Ga4Al3P2As5 in No. 160, Fe at the Ga position (site 3 of 4), 1 of 12 replaced by GGA-PBEsol (remark: doubtful: it relaxed to a cell whose proportions differ from the given one's by over 8%) => net spin magnetic moment per cell 3.998 Bohr magnetons, highest spin magnetic moment among all atomic sites 2.943 Bohr magnetons
cubic calcium fluoride, Nb at the Ca position, Nb doping level: 12.5% by WC (remark: doubtful: a missing or small moment may come from starting with too little spin, or none) => net spin magnetic moment per cell 1 Bohr magnetons, highest spin magnetic moment among all atomic sites 0.681 Bohr magnetons
RbMnO2 in P-1, neutral Rb vacancy (7-fold site), 24-atom cell by r²SCAN (remark: not the ground state) => net spin magnetic moment per cell 23 Bohr magnetons, highest spin magnetic moment among all atomic sites 3.356 Bohr magnetons
K2H6CoP2O8 in No. 12, S at the O position (2-fold site), 1 of 16 replaced by GAM => net spin magnetic moment per cell 6 Bohr magnetons, highest spin magnetic moment among all atomic sites 2.660 Bohr magnetons
B2 ScCo, Ti at the Sc position, 1 of 16 replaced by r²SCAN (remark: doubtful: the moment doesn't fit the electron count, so bands are partly filled on this k-mesh) => net spin magnetic moment per cell 4.111 Bohr magnetons, highest spin magnetic moment among all atomic sites 1.071 Bohr magnetons
Sc2CrIr5B2 in No. 127, vanadium at the Cr position, 1 of 4 replaced by r²SCAN (remark: doubtful) => net spin magnetic moment per cell 10.28 Bohr magnetons
delafossite CuAlO2 in R-3m, Sc substituting for Cu, 1 in 16 by GGA-PBEsol (remark: doubtful) => net spin magnetic moment per cell 0.198 Bohr magnetons, highest spin magnetic moment among all atomic sites 0.039 Bohr magnetons
wolframite-type MgMoO4 in P2/c, Fe substituting for Mo, 1 in 4 by LDA+U => net spin magnetic moment per cell 2.004 Bohr magnetons, highest spin magnetic moment among all atomic sites 2.309 Bohr magnetons
alpha-lithium oxide, Ir at the Li position, 1 of 32 replaced by GGA-PBEsol => net spin magnetic moment per cell 2 Bohr magnetons, highest spin magnetic moment among all atomic sites 1.089 Bohr magnetons
HP2-SiS2 in P21/c, Cu substituting for Si (site 2 of 3), 1 in 12 by HISS (remark: doubtful) => net spin magnetic moment per cell 1 Bohr magnetons, highest spin magnetic moment among all atomic sites 0.238 Bohr magnetons
Y2I3 in No. 12, neutral Y-site vacancy (9-fold site), 30-atom host supercell by PBEsol+SOC => net spin magnetic moment per cell 2.999 Bohr magnetons, highest spin magnetic moment among all atomic sites 0.549 Bohr magnetons, magnitude of the largest atomic orbital magnetic moment 0.016 Bohr magnetons
sulphotsumoite (Bi3Te2S), Cl at the Te position (6-fold site), 1 of 12 replaced by r²SCAN+D3(BJ) (remark: doubtful) => net spin magnetic moment per cell 0.333 Bohr magnetons, highest spin magnetic moment among all atomic sites 0.032 Bohr magnetons
LuF3 in Pm-3m, Ca substituting for Lu, 1 in 8 by r²SCAN => net spin magnetic moment per cell 1 Bohr magnetons, highest spin magnetic moment among all atomic sites 0.130 Bohr magnetons
Ga5AlP3Sb3 in No. 25, neutral Al antisite on the P site (site 3 of 3), 24-atom host supercell by GGA-PBEsol (remark: doubtful) => net spin magnetic moment per cell 0.397 Bohr magnetons, highest spin magnetic moment among all atomic sites 0.068 Bohr magnetons
In3Al2NP4 in No. 8, neutral interstitial H atom, 30-atom host supercell by r²SCAN => net spin magnetic moment per cell 1 Bohr magnetons, highest spin magnetic moment among all atomic sites 0.092 Bohr magnetons
calcium stannate in No. 148, Mo at the Sn position, 1 of 6 replaced by MS1 => net spin magnetic moment per cell 2 Bohr magnetons, highest spin magnetic moment among all atomic sites 1.637 Bohr magnetons